Simulation summary

1. H₂* dissociation to 2 H* on Ir(111) pre-covered with 6.8 I atoms/nm², in-plane cell area 1.03 nm²: optB88-vdW//rev-vdW-DF2 (remark: the same calculation in rev-vdW-DF2 missed its lab check on clean surfaces' barriers; getting through the layer probably has a higher barrier; no saddle was found on the path; the clean surface's value is doubtful; it binds differently on the clean surface) E_max(covered) − E_max(clean) along the proposed path, each referenced to the gas 0.23 eV
2. MoF₆(a) → MoF₅(a) + F(a) on the Mo(110) surface with a preadsorbed hydrogen density of 10.7 atoms/nm², in-plane cell area 1.12 nm²: rev-vdW-DF2 (remark: this method missed its lab check on clean surfaces' barriers; the barrier may be too low, as DFT didn't follow the whole path; no saddle was found on the path; it binds differently on the clean surface; the clean surface's value is doubtful) E_max(covered) − E_max(clean) along the proposed path, each referenced to the gas -0.22 eV